Calculated properties

Crystal, Space group, System, Functional, Remark, Result, measured
ordered Hf0.5Zr0.5N, P-6m2, -, DFT (PBEsol), doubtful, mean Fermi velocity ⟨v_F⟩ 4.978 10⁵ m/s, -
MgAl, Fd-3m, -, rev-vdW-DF2, -, mean Fermi velocity ⟨v_F⟩ 10.13 10⁵ m/s, -
AuAsO2, P4mm, -, r2SCAN meta-GGA, -, mean Fermi velocity ⟨v_F⟩ 2.890 10⁵ m/s, -
α-MnTe, P63/mmc, -1.5% uniaxial strain along [0001], DFT (PBE), -, mean Fermi velocity ⟨v_F⟩ 2.716 10⁵ m/s; largest local spin magnetic moment μ_spin 3.973 μB; E_strain 1.025 meV per atom; uniaxial stress (tension positive) -0.789 GPa, "unstrained MnTe (NiAs type, P63/mmc): ordered moment 5 μB (for Mn)"